orthorhombic Cr1 Rh1 Te1 (Cmcm), P = 4 GPa / LDA / density of states within about 0.2 eV of the Fermi level: 0.466 states/eV per atom
monoclinic Hg1 Mg2 Pb1 Te4 (C2/m) / SG4 / formation energy: -0.46 eV/atom
rhombohedral Co2 Fe5 Pd1 (R3m) / MACE-MPA-0 (machine-learned potential) / formation energy: 0.06 eV/atom
tetragonal Mo1 Ta6 (I4/mmm), ε_biax = -1.5% in the (110) plane / PET-OMat-S (machine-learned potential) / volume: 17.7 Å³/atom